Computed values

initially bare TiN(100), then modified (N replaced by 2 O: 5.6 per nm²), recoil ejection of Ti from the surface, kick along the outward normal to the Ti atom, which has 1 Ti-N and 4 Ti-O bonds to the surface and is outermost, 0.71 nm² cell at 0 K, one trajectory after a recoil of 14.67 eV by r2SCAN molecular dynamics -> site-projected magnetic moment of the Ti (atomic spheres) at 79.63 fs 2.31 μB, site-projected magnetic moment of the Ti (atomic spheres) at 99.28 fs 2.38 μB, site-projected magnetic moment of the Ti (atomic spheres) at 121.73 fs 2.39 μB